We ran LAK on r2SCAN geometries on an O atom (bonded to 2 In, 1 Ga and 1 Zn; 3.07 Å from the defect) at an O vacancy holding one H (charge +1; as H on metal; the missing O was bonded to 1 Ga and 3 Zn; nearest metals Zn at 1.8 Å, Zn at 1.9 Å, Zn at 2.6 Å, Ga at 3.0 Å and In at 3.4 Å) in amorphous InGaZnO4 (remark: such values missed their lab check; a learned potential made the glass) and found that its quadrupole coupling C_Q of ¹⁷O is -1.32 MHz.